transition-state theory on RPBE//r²SCAN+rVV10 run on SiO2(101) (α-cristobalite, 4.9 single silanols/nm²), reaction O-WF5* + MeNH2 → O-WF4(NHMe)* + HF (co-reactant's ligand exchange; following O-H* + WF6 → O-WF5* + HF; the grafted W is bonded to one O of the surface), computational cell spanning 1.63 nm^2 (remark: r2SCAN+rVV10 missed its lab check on barriers; a higher saddle may lie on the way) finished: common logarithm of the reaction rate in s⁻¹ per open site under 1 Torr of reactant gas at 100 °C = -6.8, common logarithm of the reaction rate in s⁻¹ per open site under 1 Torr of reactant gas at 200 °C = -5.2, common logarithm of the reaction rate in s⁻¹ per open site under 1 Torr of reactant gas at 300 °C = -4.1, common logarithm of the reaction rate in s⁻¹ per open site under 1 Torr of reactant gas at 400 °C = -3.3
r²SCAN+rVV10 run on Si(100)-(2×1), with one NH2 and one H on each dimer, and every NH2 on the same side of the row, band of the N-C stretch of CH3 bonded to N (mixed with the C-C stretch of CH3 bonded to C; N-C stretch of CH2 bonded to C and N; 2 modes per cell) at the reacting site after the step N-H* + Hf(NEtMe)4 → N-Hf(NEtMe)3* + HNEtMe, 1.2 nm² cell (remark: the product may have lower forms) finished: harmonic wave number of the lowest-energy mode in the band = 994 cm^-1, highest harmonic frequency in the band = 1010 cm^-1, harmonic vibrational wavenumber for light polarised along the surface normal = 1002 cm^-1, harmonic frequency ω as probed by a surface-parallel IR field = 997 cm^-1
DFT-HSE06 run on interstitial H near the interface of Al2O3 on In0.5Ga0.5As(110), 6.0 Å into the amorphous Al2O3 from interface 2, the lower (110) face of In0.5Ga0.5As against Al2O3, bonded to 1 O at charge +1, bonded to 2 Al at charge -1 (remark: one site in one model; its depth differs with its charge) finished: integrated spin density in charge state -1 = 0.00 Bohr magnetons, d_min of the H atom (bond to Al, q = -1) = 1.748 Å, intrinsic atomic orbital charge, H atom, q = -1 = -0.26 e
DFT-r2SCAN run on amorphous In-Zn-O with In:Zn = 1:2, Zn atom (bonded to 4 O at 1.92 to 2.09 Å), undefected host, quenched structure no. 6 (remark: such values missed their lab check; a learned potential made the glass) finished: ⁶⁷Zn NMR quadrupolar coupling parameter C_Q = -24.0 MHz, η (EFG) = 0.79